Simulation summary

Q: What does rev-vdW-DF2 give for O<sub>2</sub>(ad) → 2 O(ad) on the hfac-precovered Rh(111) surface, 1.3 hfac per nm² (1.57 nm² cell, hfac: hexafluoroacetylacetonate) (remark: this method missed its lab check on clean surfaces' barriers; the clean surface's cell may differ in width)?
A: The E<sub>TS</sub>(covered) − E<sub>TS</sub>(clean), both relative to the gas phase is 0.04 eV.

Q: What does RPBE//rev-vdW-DF2 give for the reaction Mo(N(CH3)2)4* → Mo(CH3NCH2)(N(CH3)2)3* + H* on Mo(110) precovered with 9.1 CO per nm² (1.75 nm² cell) (remark: it binds differently on the clean surface)?
A: The E<sub>TS</sub>(covered) − E<sub>TS</sub>(clean), both relative to the gas phase is 0.70 eV.

Q: What does RPBE//rev-vdW-DF2 give for the reaction IrCp(CO)2* + O* → Ir(CO)2* + cyclo[CH(O)CHCHCHCH]* on Ir(211) precovered with 7.7 O per nm² (1.82 nm² cell) (remark: a lower path, on which other bonds change too, may exist; only an estimate, as no saddle converged; the clean surface's cell may differ in width; the clean surface's value is doubtful)?
A: The E<sub>TS</sub>(covered) − E<sub>TS</sub>(clean), both relative to the gas phase is 4.62 eV.

Q: What does r²SCAN+rVV10//rev-vdW-DF2 give for the reaction Ru(Me-amd)2(CO)2* → Ru(Me-amd)2(CO)* + CO* on Ru(0001) precovered with 10.1 H per nm² (1.59 nm² cell, Me-amd: N,N'-dimethylacetamidinate) (remark: the same calculation in rev-vdW-DF2 missed its lab check on clean surfaces' barriers; the search may have missed a lower arrangement of the layer; the clean surface was searched harder than the layer)?
A: The E<sub>TS</sub>(covered) − E<sub>TS</sub>(clean), both relative to the gas phase is 1.25 eV.

Task: estimate the RPBE//rev-vdW-DF2 result for the reaction Ni(iPr-dad)2* → Ni(CH3CH(CH3)NCHCHNC(CH3)CH3)(iPr-dad)* + H* on Ni/Si-terminated NiSi(111) precovered with 2.6 H per nm² (1.54 nm² cell, iPr-dad: 1,4-diisopropyl-1,4-diazabutadiene) (remark: it binds differently on the clean surface).
Answer: E<sub>TS</sub>(covered) − E<sub>TS</sub>(clean), both relative to the gas phase 0.36 eV